First-principles data

[r2SCAN0] Nb3ScO6 in P6_322: magnetic moment per atom = 0.0 μ_B/atom